Calculated properties

With r²SCAN, we obtain for CaAg2Au4Ga [R-3m] an absorption cross section per particle volume (C_abs/V) for a small sphere immersed in water, 400 to 700 nm of 17 μm²/μm³ and an absorption cross section per particle volume (C_abs/V) for a small sphere immersed in water, 700 to 1350 nm of 3.3 μm²/μm³.

With r²SCAN, we obtain for Nb2MoB2 [P4/mbm] an absorption cross section per particle volume (C_abs/V) for a small sphere immersed in water, 400 to 700 nm of 9.7 μm²/μm³ and an absorption cross section per particle volume (C_abs/V) for a small sphere immersed in water, 700 to 1350 nm of 3.9 μm²/μm³.

With r²SCAN, we obtain for BaLa2MgCo [P4/mmm] an absorption cross section per particle volume (C_abs/V) for a small sphere immersed in water, 400 to 700 nm of 21 μm²/μm³ and an absorption cross section per particle volume (C_abs/V) for a small sphere immersed in water, 700 to 1350 nm of 5.1 μm²/μm³.

Calculations on ErNi4Cd [F-43m] with r²SCAN yield an absorption cross section per particle volume (C_abs/V) for a small sphere immersed in water, 400 to 700 nm of 22 μm²/μm³ and an absorption cross section per particle volume (C_abs/V) for a small sphere immersed in water, 700 to 1350 nm of 4.0 μm²/μm³.